Calculated properties

| formula | space group | system | functional | result |
|---|---|---|---|---|
| KCuO2 | Cmcm | temperature: 300, mass of: K, mass: 12.0 | Boltzmann equation in r2SCAN+U, with K's mass set to 12 | mean lattice thermal conductivity at 300 K by the Boltzmann equation in r2SCAN+U, with one element's mass changed 7.91 W/(m K); lattice thermal conductivity in its best direction at 300 K by the Boltzmann equation in r2SCAN+U, with one element's mass changed 17.28 W/(m K); lattice thermal conductivity in its worst direction at 300 K by the Boltzmann equation in r2SCAN+U, with one element's mass changed 2.47 W/(m K); ratio of the best direction's lattice thermal conductivity to the worst's at 300 K by the Boltzmann equation in r2SCAN+U, with one element's mass changed 7.00; mean lattice thermal conductivity with one isotope of each element at 300 K by the Boltzmann equation in r2SCAN+U, with one element's mass changed 7.96 W/(m K); mean width of the phonons, as a share of their frequency, at 300 K by the Boltzmann equation in r2SCAN+U, with one element's mass changed 2.80 % |
| cubic Hf3 Ru4 Ti1 | Im-3m | spin-orbit: if heavy | Ziman's formula (on r2SCAN's electron-phonon coupling, with PBEsol's spin-orbit correction) | rise of the phonon-limited resistivity with temperature at 300 K in r2SCAN, with any correction for spin-orbit coupling 0.375 % per K |
| orthorhombic Sr3Al2O6 (tristrontium aluminate) | P2_12_12 | - | DFT-HSE06 | volume 15.3 Å³ per atom |
| monoclinic O6 Ru2 Ti1 | P2_1/c | - | DFT-r2SCAN | energy of formation -1.87 eV per atom |
| cubic Li1 Pt1 Sc1 Si1 | F-43m | - | r2SCAN with the gap of HSE06, with independent particles | film's extinction coefficient k at 365 nm 3.02; film's refractive index n at 365 nm 3.74 |
| BaMo4O8 | P-1 | - | DFT-r2SCAN | bulk modulus 108 GPa |
| monoclinic Ge1 Ni2 Te3 | P2_1 | - | r2SCAN+rVV10 | volume 19.9 Å³ per atom |
| tetragonal As4 Cu1 Ga1 Si2 | I-4 | - | DD-r2SCANH with spin-orbit coupling | calculated band gap 0.96 eV |